Calculations on a (100)-oriented surface of tetragonal Ni1 P1 Rh1 (P4/nmm, no. 129) (8.7 Å film) with r2SCAN yield a mean nearest-neighbour distance of 2.245 Å, a slab thickness d between the centres of the outermost atoms of 6.986 Å and a closest atom–atom distance of 2.201 Å.